Relaxed structures from a DFT study of these cases:
- a 2-atom Mg cluster on bare rutile TiO2(110)
- a single Mg adatom on bare rutile TiO2(110)
- a 3-atom Mg cluster on bare rutile TiO2(110)
- a 4-atom Mg cluster on bare rutile TiO2(110)
- a 5-atom Mg cluster on bare rutile TiO2(110)
- a 6-atom Mg cluster on bare rutile TiO2(110)

They can include metastable forms and reference structures, such as a clean host or a free molecule. Learned potentials proposed many of the starting structures, and made any amorphous part.

A slab (H12Mg5O78Ti36, net moment 2.5 μB), relaxed in r2SCAN+rVV10 with the first 54 atoms held:
131
Lattice="10.9719 0 0 3.3121 10.4601 0 0 0 28.6" pbc="T T F"
H 0.693 0.504 2
H 3.074 2.247 2
H 5.455 3.991 2
H 7.836 5.734 2
H 10.216 7.477 2
H 12.597 9.221 2
H 6.2 1.511 2.433
O 2.484 1.582 2.391
O 4.865 3.325 2.391
H 8.581 3.255 2.433
H 10.962 4.998 2.433
O 7.245 5.068 2.391
H 2.371 6.741 2.433
O 9.626 6.812 2.391
H 4.751 8.485 2.433
O 12.007 8.555 2.391
H 7.132 10.228 2.433
O 3.415 10.298 2.391
O 6.676 0.872 3.001
O 9.057 2.615 3.001
O 11.438 4.358 3.001
O 2.846 6.102 3.001
O 5.227 7.845 3.001
O 7.608 9.588 3.001
Ti 0 0 4.27
Ti 5.486 0 4.27
O 9.032 0.152 4.27
O 4.321 1.591 4.27
Ti 2.381 1.743 4.27
Ti 7.867 1.743 4.27
O 11.413 1.895 4.27
O 6.701 3.335 4.27
Ti 4.761 3.487 4.27
Ti 10.247 3.487 4.27
O 2.821 3.639 4.27
O 9.082 5.078 4.27
Ti 1.656 5.23 4.27
Ti 7.142 5.23 4.27
O 5.202 5.382 4.27
O 11.463 6.822 4.27
Ti 4.037 6.973 4.27
Ti 9.523 6.973 4.27
O 7.583 7.125 4.27
O 2.871 8.565 4.27
Ti 6.417 8.717 4.27
Ti 11.903 8.717 4.27
O 9.964 8.869 4.27
O 5.252 10.308 4.27
O 6.676 0.872 5.538
O 9.057 2.615 5.538
O 11.438 4.358 5.538
O 2.846 6.102 5.538
O 5.227 7.845 5.538
O 7.608 9.588 5.538
O 2.404 1.736 6.311
O 4.783 3.479 6.315
O 7.16 5.22 6.321
O 9.536 6.959 6.314
O 11.918 8.703 6.31
O 3.332 10.45 6.311
Ti 1.214 0.873 7.465
Ti 3.589 2.614 7.489
Ti 9.074 2.606 7.498
Ti 5.963 4.347 7.484
Ti 8.357 6.094 7.481
Ti 5.249 7.833 7.498
Ti 10.72 7.843 7.485
Ti 13.103 9.572 7.47
O 8.638 0.702 7.551
Ti 6.679 0.86 7.559
O 4.745 1.027 7.571
O 11.017 2.444 7.561
O 7.123 2.767 7.566
O 2.427 4.192 7.559
Ti 11.458 4.36 7.64
O 9.504 4.511 7.574
O 4.805 5.932 7.554
Ti 2.848 6.092 7.556
O 11.882 6.252 7.569
O 7.186 7.676 7.562
O 3.293 8 7.564
O 9.565 9.418 7.557
Ti 7.622 9.588 7.639
O 5.674 9.742 7.574
O 3.325 10.455 8.846
O 2.402 1.746 8.854
O 4.779 3.486 8.871
O 7.155 5.225 8.879
O 9.532 6.966 8.868
O 11.909 8.707 8.851
O 9.067 2.604 9.525
O 5.244 7.825 9.525
O 6.685 0.835 9.571
O 11.469 4.346 9.605
O 2.837 6.089 9.572
O 7.63 9.591 9.605
Ti 3.321 10.447 10.625
Ti 7.898 1.608 10.726
Ti 2.45 1.775 10.66
Ti 4.727 3.442 10.682
Ti 7.158 5.221 10.662
Ti 3.938 7.016 10.722
Ti 9.583 6.998 10.677
Ti 11.864 8.667 10.659
Ti 10.293 3.348 10.794
Ti 6.319 8.775 10.796
O 9.09 0.129 10.981
O 11.431 1.835 10.994
O 2.887 8.599 10.975
O 5.22 10.317 10.988
O 4.325 1.578 11.099
O 6.71 3.363 11.094
O 2.83 3.62 11.105
O 9.064 5.096 11.099
Ti 12.605 5.195 11.14
O 5.25 5.356 11.097
O 11.481 6.819 11.099
O 7.616 7.075 11.103
O 9.987 8.859 11.104
Ti 8.777 10.421 11.138
O 6.73 0.968 12.148
O 9.027 2.703 12.124
O 2.973 6.099 12.149
O 5.322 7.766 12.125
O 11.334 4.352 12.189
O 7.589 9.465 12.189
Mg 7.16 2.698 13.085
Mg 9.547 4.521 13.105
Mg 4.752 5.989 13.086
Mg 7.211 7.712 13.106
Mg 7.118 5.193 14.627

A slab (H12Mg5O78Ti36, net moment 7.7 μB), relaxed in r2SCAN+rVV10 with the first 54 atoms held:
131
Lattice="10.9719 0 0 3.3121 10.4601 0 0 0 28.6" pbc="T T F"
H 0.693 0.504 2
H 3.074 2.247 2
H 5.455 3.991 2
H 7.836 5.734 2
H 10.216 7.477 2
H 12.597 9.221 2
H 6.2 1.511 2.433
O 2.484 1.582 2.391
O 4.865 3.325 2.391
H 8.581 3.255 2.433
H 10.962 4.998 2.433
O 7.245 5.068 2.391
H 2.371 6.741 2.433
O 9.626 6.812 2.391
H 4.751 8.485 2.433
O 12.007 8.555 2.391
H 7.132 10.228 2.433
O 3.415 10.298 2.391
O 6.676 0.872 3.001
O 9.057 2.615 3.001
O 11.438 4.358 3.001
O 2.846 6.102 3.001
O 5.227 7.845 3.001
O 7.608 9.588 3.001
Ti 0 0 4.27
Ti 5.486 0 4.27
O 9.032 0.152 4.27
O 4.321 1.591 4.27
Ti 2.381 1.743 4.27
Ti 7.867 1.743 4.27
O 11.413 1.895 4.27
O 6.701 3.335 4.27
Ti 4.761 3.487 4.27
Ti 10.247 3.487 4.27
O 2.821 3.639 4.27
O 9.082 5.078 4.27
Ti 1.656 5.23 4.27
Ti 7.142 5.23 4.27
O 5.202 5.382 4.27
O 11.463 6.822 4.27
Ti 4.037 6.973 4.27
Ti 9.523 6.973 4.27
O 7.583 7.125 4.27
O 2.871 8.565 4.27
Ti 6.417 8.717 4.27
Ti 11.903 8.717 4.27
O 9.964 8.869 4.27
O 5.252 10.308 4.27
O 6.676 0.872 5.538
O 9.057 2.615 5.538
O 11.438 4.358 5.538
O 2.846 6.102 5.538
O 5.227 7.845 5.538
O 7.608 9.588 5.538
O 2.399 1.737 6.309
O 4.788 3.485 6.313
O 7.168 5.217 6.319
O 9.544 6.959 6.32
O 11.911 8.691 6.312
O 3.322 10.453 6.302
Ti 1.193 0.855 7.459
Ti 3.599 2.621 7.458
Ti 9.052 2.596 7.511
Ti 11.451 4.348 7.502
Ti 5.981 4.359 7.498
Ti 2.878 6.108 7.503
Ti 8.347 6.092 7.488
Ti 10.73 7.837 7.493
Ti 7.618 9.582 7.494
Ti 13.097 9.574 7.477
O 8.627 0.704 7.554
Ti 6.688 0.861 7.579
O 4.745 1.022 7.591
O 11.009 2.45 7.586
O 7.119 2.757 7.574
O 2.424 4.199 7.579
O 9.512 4.5 7.589
O 4.812 5.939 7.556
O 11.893 6.246 7.604
O 7.185 7.677 7.58
Ti 5.24 7.835 7.585
O 3.303 8 7.554
O 9.563 9.419 7.583
O 5.676 9.738 7.589
O 2.391 1.748 8.85
O 3.31 10.446 8.837
O 4.77 3.498 8.866
O 7.175 5.213 8.888
O 9.539 6.944 8.875
O 11.916 8.718 8.87
O 8.993 2.58 9.607
O 2.936 6.175 9.574
O 7.634 9.557 9.581
O 6.714 0.85 9.679
O 11.45 4.342 9.657
O 5.241 7.804 9.668
Ti 2.407 1.724 10.609
Ti 10.179 3.381 10.646
Ti 1.756 5.41 10.64
Ti 14.209 10.363 10.63
Ti 4.828 3.555 10.658
Ti 7.128 5.193 10.702
Ti 9.562 6.941 10.662
Ti 11.939 8.729 10.683
Ti 6.518 8.594 10.794
Ti 8.873 10.324 10.799
O 4.294 1.644 11.033
O 11.416 1.856 11.002
O 11.478 6.796 11.029
O 5.225 10.338 10.994
O 9.029 0.138 11.135
O 6.723 3.341 11.132
O 2.777 3.616 11.063
O 5.253 5.402 11.131
O 7.639 7.093 11.072
O 2.853 8.529 11.113
O 9.972 8.813 11.079
Ti 7.777 1.679 11.181
O 9.161 5.05 11.212
Ti 4.116 7.016 11.187
O 2.827 5.934 12.158
O 7.461 9.781 12.223
O 6.505 0.896 12.262
O 9.192 2.606 12.26
O 5.252 8.01 12.25
O 11.44 3.981 12.767
Mg 4.646 1.174 12.979
Mg 11.05 2.032 12.982
Mg 2.405 4.142 12.989
Mg 5.503 9.874 12.958
Mg 9.553 4.469 13.127

A slab (H12Mg5O78Ti36, net moment 4.3 μB), relaxed in PBEsol with the first 54 atoms held:
131
Lattice="10.9719 0 0 3.3121 10.4601 0 0 0 28.6" pbc="T T F"
H 0.693 0.504 2
H 3.074 2.247 2
H 5.455 3.991 2
H 7.836 5.734 2
H 10.216 7.477 2
H 12.597 9.221 2
H 6.2 1.511 2.433
O 2.484 1.582 2.391
O 4.865 3.325 2.391
H 8.581 3.255 2.433
H 10.962 4.998 2.433
O 7.245 5.068 2.391
H 2.371 6.741 2.433
O 9.626 6.812 2.391
H 4.751 8.485 2.433
O 12.007 8.555 2.391
H 7.132 10.228 2.433
O 3.415 10.298 2.391
O 6.676 0.872 3.001
O 9.057 2.615 3.001
O 11.438 4.358 3.001
O 2.846 6.102 3.001
O 5.227 7.845 3.001
O 7.608 9.588 3.001
Ti 0 0 4.27
Ti 5.486 0 4.27
O 9.032 0.152 4.27
O 4.321 1.591 4.27
Ti 2.381 1.743 4.27
Ti 7.867 1.743 4.27
O 11.413 1.895 4.27
O 6.701 3.335 4.27
Ti 4.761 3.487 4.27
Ti 10.247 3.487 4.27
O 2.821 3.639 4.27
O 9.082 5.078 4.27
Ti 1.656 5.23 4.27
Ti 7.142 5.23 4.27
O 5.202 5.382 4.27
O 11.463 6.822 4.27
Ti 4.037 6.973 4.27
Ti 9.523 6.973 4.27
O 7.583 7.125 4.27
O 2.871 8.565 4.27
Ti 6.417 8.717 4.27
Ti 11.903 8.717 4.27
O 9.964 8.869 4.27
O 5.252 10.308 4.27
O 6.676 0.872 5.538
O 9.057 2.615 5.538
O 11.438 4.358 5.538
O 2.846 6.102 5.538
O 5.227 7.845 5.538
O 7.608 9.588 5.538
O 0.03 0.02 6.314
O 2.385 1.741 6.325
O 4.775 3.494 6.325
O 7.128 5.217 6.314
O 9.527 6.974 6.294
O 11.918 8.723 6.295
Ti 8.326 6.1 7.44
Ti 10.734 7.834 7.434
Ti 13.113 9.606 7.441
Ti 1.216 0.878 7.503
Ti 6.678 0.863 7.532
Ti 3.58 2.62 7.476
Ti 9.071 2.635 7.505
Ti 5.955 4.348 7.503
O 9.507 4.522 7.537
Ti 5.213 7.844 7.51
O 3.284 8 7.541
Ti 7.623 9.589 7.53
O 8.636 0.715 7.59
O 4.74 1.031 7.556
O 11.007 2.454 7.605
O 7.114 2.771 7.582
O 2.417 4.199 7.593
Ti 11.443 4.357 7.595
O 4.801 5.944 7.606
Ti 2.854 6.102 7.594
O 11.882 6.257 7.567
O 7.175 7.68 7.588
O 9.567 9.42 7.562
O 5.674 9.751 7.581
O 9.561 6.935 8.812
O 11.94 8.676 8.813
O 2.401 1.759 8.882
O 4.751 3.481 8.882
O 7.196 5.208 8.858
O 3.328 10.411 8.859
O 6.631 0.881 9.606
O 9.059 2.744 9.592
O 5.125 7.891 9.603
O 7.622 9.645 9.599
O 11.434 4.397 9.688
O 2.817 6.122 9.68
Ti 7.842 1.897 10.632
Ti 7.207 5.187 10.641
Ti 9.462 7 10.579
Ti 6.307 8.809 10.641
Ti 11.905 8.786 10.58
Ti 3.341 10.395 10.642
Ti 2.395 1.803 10.676
Ti 4.711 3.5 10.675
Ti 1.681 5.222 10.884
O 9.983 8.849 10.947
Ti 5.423 0.108 10.986
O 9.045 0.192 10.961
O 11.424 1.832 11.046
O 6.658 3.332 11.035
O 5.271 5.359 11.046
O 7.548 7.126 10.964
O 5.274 10.356 11.039
O 4.297 1.635 11.132
Ti 10.315 3.383 11.127
O 2.81 3.665 11.121
Ti 4.143 6.897 11.129
O 9.073 5.146 11.28
O 11.42 6.884 11.345
O 2.821 8.603 11.277
O 9.023 2.452 12.164
O 5.397 7.831 12.178
O 6.735 0.628 12.276
O 11.365 4.356 12.296
O 2.878 6.18 12.286
O 7.809 9.456 12.252
Mg 8.623 0.634 12.901
Mg 10.182 5.778 12.915
Mg 7.252 7.66 12.904
Mg 12.87 7.745 12.921
Mg 9.785 9.107 12.976

A slab (H12Mg5O78Ti36, net moment 4.5 μB), relaxed in rev-vdW-DF2 with the first 54 atoms held:
131
Lattice="10.9719 0 0 3.3121 10.4601 0 0 0 28.6" pbc="T T F"
H 0.693 0.504 2
H 3.074 2.247 2
H 5.455 3.991 2
H 7.836 5.734 2
H 10.216 7.477 2
H 12.597 9.221 2
H 6.2 1.511 2.433
O 2.484 1.582 2.391
O 4.865 3.325 2.391
H 8.581 3.255 2.433
H 10.962 4.998 2.433
O 7.245 5.068 2.391
H 2.371 6.741 2.433
O 9.626 6.812 2.391
H 4.751 8.485 2.433
O 12.007 8.555 2.391
H 7.132 10.228 2.433
O 3.415 10.298 2.391
O 6.676 0.872 3.001
O 9.057 2.615 3.001
O 11.438 4.358 3.001
O 2.846 6.102 3.001
O 5.227 7.845 3.001
O 7.608 9.588 3.001
Ti 0 0 4.27
Ti 5.486 0 4.27
O 9.032 0.152 4.27
O 4.321 1.591 4.27
Ti 2.381 1.743 4.27
Ti 7.867 1.743 4.27
O 11.413 1.895 4.27
O 6.701 3.335 4.27
Ti 4.761 3.487 4.27
Ti 10.247 3.487 4.27
O 2.821 3.639 4.27
O 9.082 5.078 4.27
Ti 1.656 5.23 4.27
Ti 7.142 5.23 4.27
O 5.202 5.382 4.27
O 11.463 6.822 4.27
Ti 4.037 6.973 4.27
Ti 9.523 6.973 4.27
O 7.583 7.125 4.27
O 2.871 8.565 4.27
Ti 6.417 8.717 4.27
Ti 11.903 8.717 4.27
O 9.964 8.869 4.27
O 5.252 10.308 4.27
O 6.676 0.872 5.538
O 9.057 2.615 5.538
O 11.438 4.358 5.538
O 2.846 6.102 5.538
O 5.227 7.845 5.538
O 7.608 9.588 5.538
O 0.027 0.023 6.325
O 2.383 1.747 6.338
O 4.77 3.497 6.338
O 7.126 5.221 6.325
O 9.525 6.976 6.305
O 11.916 8.726 6.305
Ti 1.214 0.881 7.526
Ti 3.579 2.622 7.503
Ti 9.068 2.634 7.525
Ti 5.952 4.351 7.526
Ti 8.326 6.1 7.463
Ti 5.214 7.847 7.53
Ti 10.732 7.837 7.455
Ti 13.114 9.606 7.464
O 8.635 0.716 7.613
Ti 6.677 0.865 7.555
O 4.737 1.034 7.577
O 11.006 2.455 7.633
O 7.112 2.773 7.6
O 2.416 4.201 7.624
Ti 11.441 4.36 7.632
O 9.502 4.525 7.559
O 4.8 5.945 7.634
Ti 2.852 6.105 7.628
O 11.88 6.261 7.586
O 7.175 7.681 7.612
O 3.283 8.004 7.562
O 9.566 9.421 7.585
Ti 7.621 9.591 7.552
O 5.672 9.754 7.599
O 9.56 6.938 8.847
O 11.937 8.679 8.848
O 2.4 1.756 8.919
O 4.755 3.481 8.919
O 7.195 5.21 8.893
O 3.327 10.413 8.893
O 6.63 0.882 9.646
O 9.051 2.738 9.634
O 5.13 7.896 9.644
O 7.622 9.645 9.64
O 11.426 4.413 9.73
O 2.805 6.135 9.723
Ti 9.471 6.998 10.621
Ti 11.906 8.776 10.623
Ti 2.393 1.804 10.724
Ti 7.842 1.887 10.685
Ti 4.711 3.501 10.723
Ti 7.205 5.192 10.686
Ti 6.314 8.805 10.693
Ti 3.337 10.399 10.686
Ti 1.67 5.238 10.939
Ti 5.427 0.103 11.048
O 9.042 0.192 11.031
O 7.549 7.13 11.033
O 9.981 8.853 11.015
O 11.419 1.839 11.088
O 6.66 3.333 11.093
O 5.265 5.366 11.088
O 5.273 10.355 11.096
O 4.297 1.634 11.191
Ti 10.306 3.392 11.192
O 2.806 3.671 11.172
Ti 4.135 6.906 11.192
O 9.072 5.146 11.338
O 2.823 8.604 11.334
O 11.417 6.885 11.4
O 9.024 2.464 12.24
O 6.738 0.632 12.349
O 5.386 7.834 12.252
O 7.808 9.457 12.328
O 11.358 4.361 12.37
O 2.874 6.189 12.361
Mg 8.631 0.648 12.989
Mg 10.148 5.767 13.01
Mg 7.237 7.659 12.992
Mg 12.898 7.779 13.02
Mg 9.779 9.116 13.058

A slab (H12Mg5O78Ti36, net moment 2.2 μB), relaxed in PBEsol with the first 54 atoms held:
131
Lattice="10.9719 0 0 3.3121 10.4601 0 0 0 28.6" pbc="T T F"
H 0.693 0.504 2
H 3.074 2.247 2
H 5.455 3.991 2
H 7.836 5.734 2
H 10.216 7.477 2
H 12.597 9.221 2
H 6.2 1.511 2.433
O 2.484 1.582 2.391
O 4.865 3.325 2.391
H 8.581 3.255 2.433
H 10.962 4.998 2.433
O 7.245 5.068 2.391
H 2.371 6.741 2.433
O 9.626 6.812 2.391
H 4.751 8.485 2.433
O 12.007 8.555 2.391
H 7.132 10.228 2.433
O 3.415 10.298 2.391
O 6.676 0.872 3.001
O 9.057 2.615 3.001
O 11.438 4.358 3.001
O 2.846 6.102 3.001
O 5.227 7.845 3.001
O 7.608 9.588 3.001
Ti 0 0 4.27
Ti 5.486 0 4.27
O 9.032 0.152 4.27
O 4.321 1.591 4.27
Ti 2.381 1.743 4.27
Ti 7.867 1.743 4.27
O 11.413 1.895 4.27
O 6.701 3.335 4.27
Ti 4.761 3.487 4.27
Ti 10.247 3.487 4.27
O 2.821 3.639 4.27
O 9.082 5.078 4.27
Ti 1.656 5.23 4.27
Ti 7.142 5.23 4.27
O 5.202 5.382 4.27
O 11.463 6.822 4.27
Ti 4.037 6.973 4.27
Ti 9.523 6.973 4.27
O 7.583 7.125 4.27
O 2.871 8.565 4.27
Ti 6.417 8.717 4.27
Ti 11.903 8.717 4.27
O 9.964 8.869 4.27
O 5.252 10.308 4.27
O 6.676 0.872 5.538
O 9.057 2.615 5.538
O 11.438 4.358 5.538
O 2.846 6.102 5.538
O 5.227 7.845 5.538
O 7.608 9.588 5.538
O 2.402 1.735 6.318
O 4.785 3.481 6.32
O 7.16 5.22 6.326
O 9.536 6.959 6.32
O 11.919 8.704 6.316
O 3.333 10.451 6.318
Ti 1.217 0.863 7.469
Ti 3.595 2.608 7.479
Ti 9.077 2.602 7.495
Ti 5.972 4.343 7.484
Ti 8.358 6.087 7.48
Ti 5.252 7.829 7.496
Ti 10.726 7.836 7.477
Ti 13.113 9.57 7.468
O 8.638 0.702 7.552
Ti 6.683 0.855 7.558
O 4.745 1.029 7.575
O 11.018 2.445 7.563
O 7.123 2.768 7.569
O 2.428 4.192 7.564
Ti 11.459 4.354 7.634
O 9.504 4.512 7.575
O 4.805 5.933 7.558
Ti 2.851 6.087 7.556
O 11.881 6.255 7.572
O 7.186 7.677 7.564
O 3.293 8.002 7.564
O 9.565 9.418 7.561
Ti 7.626 9.584 7.634
O 5.673 9.744 7.574
O 2.405 1.748 8.865
O 4.778 3.485 8.879
O 7.155 5.224 8.886
O 9.534 6.968 8.876
O 11.907 8.706 8.861
O 3.323 10.455 8.856
O 9.072 2.602 9.53
O 5.242 7.832 9.53
O 6.69 0.836 9.571
O 11.471 4.343 9.605
O 2.839 6.096 9.572
O 7.626 9.595 9.606
Ti 3.319 10.448 10.635
Ti 7.904 1.607 10.731
Ti 2.437 1.767 10.655
Ti 4.743 3.454 10.675
Ti 7.158 5.223 10.667
Ti 3.937 7.024 10.728
Ti 9.571 6.99 10.671
Ti 11.878 8.68 10.652
Ti 10.299 3.347 10.796
Ti 6.318 8.783 10.797
O 9.083 0.12 11.004
O 11.443 1.837 11.013
O 2.876 8.598 10.997
O 5.224 10.329 11.008
O 4.319 1.588 11.076
O 6.696 3.361 11.103
O 2.837 3.612 11.082
O 9.07 5.108 11.105
Ti 12.608 5.197 11.126
O 5.245 5.344 11.106
O 11.475 6.83 11.073
O 7.627 7.078 11.109
O 9.994 8.852 11.079
Ti 8.779 10.424 11.124
O 6.721 0.966 12.144
O 9.026 2.704 12.121
O 2.968 6.092 12.145
O 5.321 7.766 12.121
O 11.339 4.361 12.184
O 7.597 9.469 12.184
Mg 7.149 2.703 13.086
Mg 9.546 4.536 13.104
Mg 4.753 5.977 13.087
Mg 7.224 7.707 13.105
Mg 7.117 5.194 14.61

A slab (H12Mg5O78Ti36, net moment 2.3 μB), relaxed in rev-vdW-DF2 with the first 54 atoms held:
131
Lattice="10.9719 0 0 3.3121 10.4601 0 0 0 28.6" pbc="T T F"
H 0.693 0.504 2
H 3.074 2.247 2
H 5.455 3.991 2
H 7.836 5.734 2
H 10.216 7.477 2
H 12.597 9.221 2
H 6.2 1.511 2.433
O 2.484 1.582 2.391
O 4.865 3.325 2.391
H 8.581 3.255 2.433
H 10.962 4.998 2.433
O 7.245 5.068 2.391
H 2.371 6.741 2.433
O 9.626 6.812 2.391
H 4.751 8.485 2.433
O 12.007 8.555 2.391
H 7.132 10.228 2.433
O 3.415 10.298 2.391
O 6.676 0.872 3.001
O 9.057 2.615 3.001
O 11.438 4.358 3.001
O 2.846 6.102 3.001
O 5.227 7.845 3.001
O 7.608 9.588 3.001
Ti 0 0 4.27
Ti 5.486 0 4.27
O 9.032 0.152 4.27
O 4.321 1.591 4.27
Ti 2.381 1.743 4.27
Ti 7.867 1.743 4.27
O 11.413 1.895 4.27
O 6.701 3.335 4.27
Ti 4.761 3.487 4.27
Ti 10.247 3.487 4.27
O 2.821 3.639 4.27
O 9.082 5.078 4.27
Ti 1.656 5.23 4.27
Ti 7.142 5.23 4.27
O 5.202 5.382 4.27
O 11.463 6.822 4.27
Ti 4.037 6.973 4.27
Ti 9.523 6.973 4.27
O 7.583 7.125 4.27
O 2.871 8.565 4.27
Ti 6.417 8.717 4.27
Ti 11.903 8.717 4.27
O 9.964 8.869 4.27
O 5.252 10.308 4.27
O 6.676 0.872 5.538
O 9.057 2.615 5.538
O 11.438 4.358 5.538
O 2.846 6.102 5.538
O 5.227 7.845 5.538
O 7.608 9.588 5.538
O 2.401 1.733 6.328
O 4.784 3.478 6.33
O 7.161 5.219 6.335
O 9.538 6.959 6.329
O 11.921 8.705 6.325
O 3.333 10.45 6.328
Ti 1.207 0.874 7.491
Ti 3.587 2.617 7.5
Ti 9.069 2.613 7.511
Ti 5.962 4.356 7.503
Ti 8.35 6.099 7.499
Ti 5.244 7.839 7.511
Ti 10.721 7.845 7.498
Ti 13.104 9.583 7.491
O 8.639 0.701 7.572
Ti 6.678 0.863 7.582
O 4.743 1.027 7.598
O 11.018 2.443 7.584
O 7.124 2.769 7.59
O 2.428 4.188 7.584
O 9.504 4.512 7.599
O 4.808 5.931 7.576
Ti 2.847 6.094 7.579
O 11.882 6.254 7.597
O 7.188 7.674 7.585
O 3.294 8 7.587
O 9.568 9.415 7.583
O 5.674 9.743 7.599
Ti 11.454 4.359 7.672
Ti 7.622 9.588 7.671
O 2.405 1.746 8.898
O 4.78 3.486 8.912
O 7.155 5.224 8.921
O 9.532 6.965 8.908
O 11.908 8.706 8.895
O 3.324 10.454 8.891
O 6.688 0.845 9.608
O 9.067 2.608 9.569
O 11.463 4.349 9.647
O 2.848 6.087 9.608
O 5.249 7.821 9.569
O 7.632 9.583 9.647
Ti 2.433 1.761 10.697
Ti 4.744 3.453 10.716
Ti 7.159 5.221 10.712
Ti 9.57 6.987 10.71
Ti 11.884 8.681 10.694
Ti 3.322 10.445 10.682
Ti 7.895 1.616 10.78
Ti 10.287 3.354 10.85
Ti 3.946 7.008 10.776
Ti 6.325 8.764 10.85
O 2.881 8.59 11.042
O 9.082 0.123 11.051
O 4.32 1.585 11.12
O 11.44 1.84 11.062
O 2.837 3.61 11.129
O 11.477 6.828 11.115
O 9.996 8.851 11.124
O 5.23 10.321 11.054
O 6.698 3.356 11.166
O 9.073 5.104 11.168
Ti 12.607 5.194 11.189
O 5.242 5.344 11.171
O 7.627 7.08 11.174
Ti 8.778 10.421 11.188
O 6.721 0.956 12.213
O 9.026 2.702 12.191
O 2.96 6.092 12.213
O 5.322 7.763 12.191
O 11.345 4.358 12.257
O 7.599 9.473 12.257
Mg 7.154 2.682 13.175
Mg 9.559 4.526 13.194
Mg 4.735 5.987 13.177
Mg 7.221 7.721 13.196
Mg 7.109 5.186 14.691

A slab (H12Mg6O78Ti36, net moment 6 μB), relaxed in r2SCAN+rVV10 with the first 54 atoms held:
132
Lattice="10.9719 0 0 3.3121 10.4601 0 0 0 28.6" pbc="T T F"
H 0.693 0.504 2
H 3.074 2.247 2
H 5.455 3.991 2
H 7.836 5.734 2
H 10.216 7.477 2
H 12.597 9.221 2
H 6.2 1.511 2.433
O 2.484 1.582 2.391
O 4.865 3.325 2.391
H 8.581 3.255 2.433
H 10.962 4.998 2.433
O 7.245 5.068 2.391
H 2.371 6.741 2.433
O 9.626 6.812 2.391
H 4.751 8.485 2.433
O 12.007 8.555 2.391
H 7.132 10.228 2.433
O 3.415 10.298 2.391
O 6.676 0.872 3.001
O 9.057 2.615 3.001
O 11.438 4.358 3.001
O 2.846 6.102 3.001
O 5.227 7.845 3.001
O 7.608 9.588 3.001
Ti 0 0 4.27
Ti 5.486 0 4.27
O 9.032 0.152 4.27
O 4.321 1.591 4.27
Ti 2.381 1.743 4.27
Ti 7.867 1.743 4.27
O 11.413 1.895 4.27
O 6.701 3.335 4.27
Ti 4.761 3.487 4.27
Ti 10.247 3.487 4.27
O 2.821 3.639 4.27
O 9.082 5.078 4.27
Ti 1.656 5.23 4.27
Ti 7.142 5.23 4.27
O 5.202 5.382 4.27
O 11.463 6.822 4.27
Ti 4.037 6.973 4.27
Ti 9.523 6.973 4.27
O 7.583 7.125 4.27
O 2.871 8.565 4.27
Ti 6.417 8.717 4.27
Ti 11.903 8.717 4.27
O 9.964 8.869 4.27
O 5.252 10.308 4.27
O 6.676 0.872 5.538
O 9.057 2.615 5.538
O 11.438 4.358 5.538
O 2.846 6.102 5.538
O 5.227 7.845 5.538
O 7.608 9.588 5.538
O 2.415 1.731 6.308
O 4.785 3.494 6.33
O 7.154 5.228 6.342
O 9.521 6.962 6.331
O 11.918 8.69 6.308
O 3.338 10.439 6.308
Ti 1.224 0.871 7.459
Ti 3.588 2.608 7.492
Ti 9.074 2.602 7.511
Ti 5.966 4.349 7.5
Ti 2.833 6.074 7.485
Ti 8.351 6.097 7.501
Ti 5.242 7.831 7.498
Ti 10.729 7.837 7.492
Ti 7.646 9.598 7.486
Ti 13.098 9.568 7.459
O 8.634 0.69 7.565
Ti 6.691 0.868 7.606
O 4.742 1.032 7.562
O 11.028 2.443 7.566
O 7.119 2.774 7.598
O 2.426 4.181 7.556
Ti 11.445 4.35 7.608
O 9.499 4.517 7.597
O 4.804 5.933 7.597
O 11.877 6.258 7.56
O 7.186 7.678 7.597
O 3.298 7.996 7.613
O 9.574 9.416 7.555
O 5.675 9.736 7.613
O 0.009 0.001 8.822
O 2.411 1.743 8.865
O 4.774 3.479 8.903
O 7.14 5.242 8.934
O 9.538 6.968 8.903
O 11.906 8.696 8.865
O 9.075 2.6 9.536
O 2.771 6.007 9.572
O 7.73 9.641 9.572
O 6.649 0.872 9.669
O 11.457 4.39 9.668
O 5.273 7.791 9.65
Ti 10.957 0.033 10.571
Ti 3.892 6.885 10.588
Ti 6.556 8.835 10.589
Ti 2.485 1.802 10.675
Ti 4.745 3.424 10.693
Ti 7.142 5.242 10.716
Ti 9.598 6.978 10.694
Ti 11.827 8.643 10.675
Ti 7.891 1.875 10.858
Ti 10.125 3.512 10.856
O 2.919 8.568 10.948
O 5.245 10.271 10.948
O 9.076 0.107 10.965
O 11.453 1.848 10.965
Ti 5.659 0.087 11.126
O 6.722 3.394 11.085
O 2.88 3.659 11.135
O 9.029 5.084 11.086
Ti 12.505 5.1 11.128
O 5.211 5.414 11.141
O 7.558 7.133 11.141
O 9.938 8.826 11.135
O 4.361 1.568 11.152
O 11.482 6.785 11.153
O 3.011 6.28 12.24
O 7.395 9.492 12.241
O 6.875 0.79 12.28
O 9.266 2.341 12.272
O 11.466 4.153 12.28
O 5.089 8.042 12.817
Mg 8.734 0.392 12.981
Mg 11.283 2.26 12.981
Mg 3.016 8.226 12.962
Mg 5.54 10.074 12.962
Mg 4.852 5.984 13.095
Mg 7.124 7.648 13.095
